DFT results

With r²SCAN, of the electrons alone, at long wavelengths, we obtain for NaTl$_3$Se$_4$ (Cccm) a Δn of 0.479 and a RI of 3.164. Calculations on LiSnN (P63mc) with r²SCAN, of the electrons alone, at long wavelengths yield a Δn of 0.668 and a RI of 2.920. Calculations on sodium cyanate (NaOCN) (R3m) with HSE06, of the electrons alone, at long wavelengths yield a Δn of 0.241 and a RI of 1.442. In experiments on it, the refractive index is 1.389 (F5_1 type, at 589 nm, in the basal plane). Calculations on ZnTi(BO$_3$)$_2$ (R$\bar{3}$) with r²SCAN, of the electrons alone yield a Δn of 0.147 and a RI of 2.107.